Calculated properties

metathesis reaction MoI4 + Al(CH3)2Cl → MoClI3 + Al(CH3)2I in the gas phase
functional: collision-limit rate theory on r²SCAN-D4//ωB97X-D3(BJ)
remark: not checked against measurements; no saddle was found, and the real rate may be far lower
base-10 logarithm of an upper limit to the limiting high-pressure rate constant k_∞ in cm³ molecule⁻¹ s⁻¹ at 100 °C: -11.7
base-10 logarithm of an upper limit to the limiting high-pressure rate constant k_∞ in cm³ molecule⁻¹ s⁻¹ at 200 °C: -11.0
base-10 logarithm of an upper limit to the limiting high-pressure rate constant k_∞ in cm³ molecule⁻¹ s⁻¹ at 300 °C: -10.6
base-10 logarithm of an upper limit to the limiting high-pressure rate constant k_∞ in cm³ molecule⁻¹ s⁻¹ at 400 °C: -10.3

the gas-phase ligand exchange Ni(CH2CHCH2)Cp + AlH(CH3)2 → NiHCp + Al(CH2CHCH2)(CH3)2
functional: collision-limit rate theory on CCSD(T)//ωB97X-D3(BJ)
remark: not checked against measurements; no saddle was found, and the real rate may be far lower; a large T1 diagnostic; needs a change of spin, so may be far slower
triplet-channel upper bound on log₁₀[k_∞(100 °C)/(cm³ molecule⁻¹ s⁻¹)]: -28.9
triplet-channel upper bound on log₁₀[k_∞(200 °C)/(cm³ molecule⁻¹ s⁻¹)]: -24.3
triplet-channel upper bound on log₁₀[k_∞(300 °C)/(cm³ molecule⁻¹ s⁻¹)]: -21.3
triplet-channel upper bound on log₁₀[k_∞(400 °C)/(cm³ molecule⁻¹ s⁻¹)]: -19.2

gas-phase protolysis CuCl + HN(CH3)2 → Cu(N(CH3)2) + HCl
functional: collision-limit rate theory on CCSD(T)//ωB97X-D3(BJ)
remark: the same calculation in ωB97M-V missed its lab check on rates; no saddle was found, and the real rate may be far lower; the pair may be trapped as a complex
base-10 logarithm of an upper limit to the limiting high-pressure rate constant k_∞ in cm³ molecule⁻¹ s⁻¹ at 100 °C: -29.0
base-10 logarithm of an upper limit to the limiting high-pressure rate constant k_∞ in cm³ molecule⁻¹ s⁻¹ at 200 °C: -24.9
base-10 logarithm of an upper limit to the limiting high-pressure rate constant k_∞ in cm³ molecule⁻¹ s⁻¹ at 300 °C: -22.1
base-10 logarithm of an upper limit to the limiting high-pressure rate constant k_∞ in cm³ molecule⁻¹ s⁻¹ at 400 °C: -20.2

metathesis reaction TiBr4 + Al(CH3)2Cl → TiBr3Cl + Al(CH3)2Br in the gas phase
functional: collision-limit rate theory on CCSD(T)//ωB97X-D3(BJ)
remark: not checked against measurements; no saddle was found, and the real rate may be far lower
base-10 logarithm of an upper limit to the limiting high-pressure rate constant k_∞ in cm³ molecule⁻¹ s⁻¹ at 100 °C: -9.8
base-10 logarithm of an upper limit to the limiting high-pressure rate constant k_∞ in cm³ molecule⁻¹ s⁻¹ at 200 °C: -9.7
base-10 logarithm of an upper limit to the limiting high-pressure rate constant k_∞ in cm³ molecule⁻¹ s⁻¹ at 300 °C: -9.7
base-10 logarithm of an upper limit to the limiting high-pressure rate constant k_∞ in cm³ molecule⁻¹ s⁻¹ at 400 °C: -9.6